Formula  Symmetry  Functional  Formation energy per atom [eV/atom]  observed
Lu4Bi3  I-43d  DFT (r2SCAN)  -0.7  -
Cu₂HfIn  No. 225  DFT (r2SCAN)  -0.2  -
CoSnC₄O₄Cl₃  No. 146  r2SCAN+rVV10  -0.9  -
GdBiO₃  No. 148  DFT (r2SCAN)  -2.5  -
RbNi₄O₈  No. 63  r2SCAN+rVV10  -1.2  -
KMnH3  P63/mmc  r2SCAN+rVV10  -0.2  -
In(OH)₂F·H₂O  No. 2  r2SCAN+rVV10  -1.5  -
Pt₃Cu₆Zn₉P₂  No. 38  DFT (r2SCAN)  -0.2  -
BaCo₂O₄  No. 19  r2SCAN+U  -1.7  -
PaRuSb  No. 62  DFT (r2SCAN)  -0.7  -
ordered Na₀.₅Li₀.₅AlTe₂  No. 121  HSEsol  -0.8  -
KGdPd₄  No. 216  DFT (r2SCAN)  -0.5  -
MgIn  No. 187  DFT (r2SCAN)  -0.1  -
Cs₂CrF₄  No. 123  r2SCAN+U  -2.9  -
RuVO₅  No. 9  r2SCAN+U  -1.7  -
KFe₂OF₅  No. 123  r2SCAN+U  -2.6  -
ThMoO₄(TeO₃)  No. 156  r2SCAN+D4  -2.4  -
Gd₄W₄Os₁₁  No. 166  DFT (r2SCAN)  -0.1  -
LiMnVO₅  No. 5  r2SCAN+U  -2.2  -
SrSn₂P₂  No. 166  DFT-PBE  -0.5  -
Ra₂Ba₂Ta₂O₉  No. 164  hybrid DFT (HSE06)  -3.0  -
Ni3S2  R-3c  DFT (r2SCAN)  -0.3  Ni3S2 (R32): formation enthalpy = -202.9 kJ/mol (298 K)
KSi₃O₅N  No. 4  DFT (r2SCAN)  -2.6  -
SrMn₃O₄  No. 223  r2SCAN+U  -2.0  -